Computed values

bixbyite In$_2$O$_3$, complex formed by a Mg-on-In substitution and a Zr-on-In substitution ($\mathrm{Mg_{In}}$–$\mathrm{Zr_{In}}$), charge +1, spin 1/2, on the In site with 6 O at a mean 2.18 Å and the In site with 6 O at a mean 2.19 Å, about C1 symmetry, nucleus: In with 6 O at 2.12 to 2.29 Å, 2.29 Å from the atom with the most spin by r²SCAN on HSE06 geometries (remark: the isotropic part lacks core polarization) → isotropic ¹¹⁵In hyperfine coupling a -50.5 MHz, axial ¹¹⁵In hyperfine coupling b (A∥ = a + 2b) -2.23 MHz
zinc-blende InP (space group F-43m), S on P's site next to a vacancy of P, charge +1, spin 1/2, about C1 symmetry, nucleus: In with 3 P at 2.56 to 2.60 Å and 1 In at 3.22 Å, with the most spin by DD-PBE0 on HSE06 geometries (remark: this charge is never the stable one; the isotropic part lacks core polarization) → isotropic ¹¹⁵In hyperfine coupling a 1792 MHz, axial ¹¹⁵In hyperfine coupling b (A∥ = a + 2b) 81.4 MHz